Simulation summary

Crystal; Symmetry; System; Method; Remark; Result
6H-BaFeO3; #194; rhenium incorporated on the iron sublattice (site 1 of 2), 1 in 6; r2SCAN+rVV10; -; "N(E) within ~0.4 eV of EF 0.205 states/eV per atom; spin polarization near the Fermi level -80.72 %; net spin magnetization integrated over the cell 19 Bohr magnetons; largest atomic spin magnetic moment 3.898 Bohr magnetons"
IrIn2; I4/mcm; (101) surface, 10.7 Å film; HSE03+SOC; -; N(E) within ~0.2 eV of EF 0.303 states/eV per atom
hexagonal Hf10In3Sb3; #189; gallium incorporated on the indium sublattice, 1 in 6; SCAN+rVV10; doubtful: it includes the strain energy of another functional's geometry; substitution energy E_sub -0.74 eV
triclinic Ag2Ga2SSe3; #1; -; PET-OMat-S (machine-learned potential); -; formation enthalpy -0.35 eV atom⁻¹